DFT results

We ran r²SCAN+D3(BJ) on an atomically thin sheet of VPt₄S₃Se₇ (No. 8) (2L) (remark: doubtful) and found that its workfunction is 5.23 eV.